DFT results

compound, space group, system, theory, remark, result, expt.
SiGe3N4O2, "P1, no. 1", "neutral vacant Ge site (VGe) (site 3 of 3), supercell size: 30 atoms", r2SCAN meta-GGA, -, largest local spin magnetic moment μ_spin 0.705 μ_B, -
Zn2SeTe, "R3m, no. 160", -, DFT (PBE), -, theoretical widest band gap in the vicinity of the Fermi level 0.475 eV; theoretical E_gap (HOMO-LUMO) 0.475 eV, "ZnSe0.5Te0.5 (alloy, F-43m): band gap = 2.12 eV"
(100)-oriented WMoN2 surface, "Imm2, no. 44", film thickness 8.5 Å, DFT (PBEsol), -, theoretical energy band gap 0.0 eV, -
Al5Ga3P7Sb, Cm, -, DFT (PBE), doubtful, electron effective mass m* 0.38 m_0, -
Mg3Zn2CdTe6, P31m, -, DFT-LDA, doubtful: it includes the strain energy of another functional's geometry, energy relative to the composition-weighted average of MgZnTe2 and MgCdTe2 in their P3m1 forms -3.691 meV atom⁻¹, -
Sb2Te3, Pnma, "sheet, 1 layer", PET-OMat-S+D3(BJ) (machine-learned potential), -, formation energy 0.0 eV atom⁻¹, -
GaAl4Sb5, "Cm, no. 8", "neutral native Ga interstitial (Ga_i), supercell size: 30 atoms", DFT (PBE), -, maximum host-atom displacement 0.086 Å, -
tetragonal copper cadmium germanium selenide, -, "neutral Ge on the Cu site (GeCu), supercell size: 32 atoms", r2SCAN meta-GGA, -, mean outward displacement of first-shell atoms from the defect site 0.253 Å; maximum host-atom displacement 0.260 Å, -